r2SCAN meta-GGA run on V2MoO8 [Cmm2] finished: me* = 1.01 m₀